Computed values

Q: What does optB88-vdW//rev-vdW-DF2 give for the reaction SiBr2I2* → SiBr2I* + I* on Si-terminated hexagonal MoSi2(10-11) (remark: the same calculation in rev-vdW-DF2 missed its lab check; the surface itself rearranges; no saddle, as the path falls straight to the products)?
A: The energy of the proposed path's top above the adsorbed reactant is 0.14 eV and the energy of the proposed path's top relative to the gas-phase reactant is -0.66 eV.

Task: estimate the RPBE//rev-vdW-DF2 result for *SiH$_{2}$Br → *SiH$_{2}$ + *Br on NbSi$_{2}$(10-12) (Si-terminated) (remark: no saddle, as the path falls straight to the products).
Answer: energy of the proposed path's top above the adsorbed reactant 0.24 eV

Q: What does RPBE//rev-vdW-DF2 give for Mo(NH)F$_{2}$* → Mo(HF)NF* on the Mo/N-terminated β-Mo$_{2}$N(001) surface (remark: no saddle, and the path may rise further; the top lies below the separated reactants or products)?
A: The energy of the proposed path's top above the adsorbed reactant is 1.51 eV.

Q: What does r2SCAN+rVV10//rev-vdW-DF2 give for O$_{2}$ dissociation (O$_{2}$* → 2 O*) on Ru(0001) with 5.9 preadsorbed C$_{2}$H$_{5}$ per nm² (1.02 nm² of surface per periodic cell) (remark: the same calculation in rev-vdW-DF2 missed its lab check on clean surfaces' barriers; an adsorbed state may be short-lived; no saddle was found on the path; the top lies below the separated reactants or products)?
A: The energy of the proposed path's top above the adsorbed reactant is -0.02 eV.

Task: estimate the r2SCAN+rVV10//rev-vdW-DF2 result for the breakup of surface-bound SiH$_{2}$Cl$_{2}$ into an adsorbed SiH$_{2}$Cl fragment and one chlorine adatom on the scandium/silicon-terminated (010) face of ScSi (c the shortest axis, b the longest) (remark: the same calculation in rev-vdW-DF2 missed its lab check; it probably has a faster way to split; no saddle was found on the path).
Answer: energy of the proposed path's top above the adsorbed reactant 0.00 eV and energy of the proposed path's top relative to the gas-phase reactant -2.38 eV

Task: estimate the optB88-vdW//rev-vdW-DF2 result for the reaction Rh(PF3)* → Rh* + PF3* on Rh(111) precovered with 3.0 PF3 per nm² (1.01 nm² of surface per periodic cell) (remark: the same calculation in rev-vdW-DF2 missed its lab check on clean surfaces' barriers; the layer rearranges into a higher form than its reference, and a lower one may exist; no saddle, and the path may rise further).
Answer: energy of the proposed path's top above the adsorbed reactant 0.42 eV and energy of the proposed path's top above the separately adsorbed products 0.52 eV

Task: estimate the RPBE//rev-vdW-DF2 result for the reaction IrH(PF3)4* → IrH(PF3)3* + PF3* on Si-terminated IrSi(011) (axes b < a < c) (remark: no saddle, as the path falls straight to the products; the reactant is unbound in this method, so this means little).
Answer: energy of the proposed path's top above the adsorbed reactant 0.69 eV

Q: What does rev-vdW-DF2 give for SiH$_{2}$Cl$_{2}$_ad → SiHCl$_{2}$_ad + H_ad on TiSi$_{2}$(021) (C49 phase, Si termination, axes b > c > a) (remark: this method missed its lab check; no saddle was found on the path)?
A: The energy of the proposed path's top above the adsorbed reactant is 0.04 eV and the energy of the proposed path's top relative to the gas-phase reactant is -0.29 eV.

Q: What does RPBE//rev-vdW-DF2 give for the Mo(CO)₂(NO)* fragmentation step giving Mo(CO)₂* + NO* on an Mo(110) slab (remark: the barrier may be far too high, as the path may not begin at the reactant's lowest pose; no saddle, as the path falls straight to the products)?
A: The energy of the proposed path's top above the adsorbed reactant is 0.44 eV.

Task: estimate the rev-vdW-DF2 result for the reaction AlI3* → AlI2* + I* on Al/Rh-terminated RhAl(110) (remark: this method missed its lab check; it probably has a faster way to split; no saddle, as the path falls straight to the products; the top lies below the separated reactants or products).
Answer: energy of the proposed path's top above the adsorbed reactant -0.09 eV and energy of the proposed path's top relative to the gas-phase reactant -3.16 eV

Task: estimate the r2SCAN+rVV10//rev-vdW-DF2 result for the decomposition of surface-bound AlH(CH$_{3}$)$_{2}$ to surface-bound AlH(CH$_{3}$) and CH$_{3}$ on aluminum-terminated Al$_{3}$Ti(110) (remark: the same calculation in rev-vdW-DF2 missed its lab check; no saddle was found on the path; the top lies below the separated reactants or products).
Answer: energy of the proposed path's top above the adsorbed reactant 0.00 eV and energy of the proposed path's top relative to the gas-phase reactant -1.71 eV

Q: What does optB88-vdW//rev-vdW-DF2 give for SiHI$_{3}$(a) → SiI$_{3}$(a) + H(a) on the Cu(111) facet (remark: the same calculation in rev-vdW-DF2 missed its lab check; it probably has a faster way to split; no saddle was found on the path; further bonds break past the saddle)?
A: The energy of the proposed path's top above the adsorbed reactant is 0.19 eV and the energy of the proposed path's top relative to the gas-phase reactant is -0.74 eV.

Q: What does rev-vdW-DF2 give for the reaction Al(Cp)* → Al* + (Cp)* on Al-terminated θ-CuAl2(001) (remark: this method missed its lab check; no saddle was found on the path)?
A: The energy of the proposed path's top above the adsorbed reactant is 0.61 eV and the energy of the proposed path's top relative to the gas-phase reactant is -0.68 eV.

Q: What does rev-vdW-DF2 give for dissociation of cyclic CH(SiI)CHCHCHCH* into (Cp)* + SiI* on Si-terminated Mo$_{3}$Si(110) (remark: this method missed its lab check; the barrier may be far too high, as the path may not begin at the reactant's lowest pose; no saddle was found on the path)?
A: The energy of the proposed path's top above the adsorbed reactant is 0.59 eV.

Task: estimate the RPBE//rev-vdW-DF2 result for the reaction Al(CH3)2(Cp)* → Al(CH3)(Cp)* + CH3* on Al/Co-terminated CoAl(110) (remark: no saddle, as the path falls straight to the products; the reactant is unbound in this method, so this means little; the top lies below the separated reactants or products).
Answer: energy of the proposed path's top above the adsorbed reactant -0.32 eV

Q: What does optB88-vdW//rev-vdW-DF2 give for the decomposition of surface-bound Al(C$_{2}$H$_{5}$)$_{2}$Cl to surface-bound Al(C$_{2}$H$_{5}$)Cl and C$_{2}$H$_{5}$ on aluminum-terminated Al$_{3}$Ta(110) (remark: the same calculation in rev-vdW-DF2 missed its lab check; no saddle was found on the path; the top lies below the separated reactants or products)?
A: The energy of the proposed path's top above the adsorbed reactant is 0.03 eV and the energy of the proposed path's top relative to the gas-phase reactant is -1.66 eV.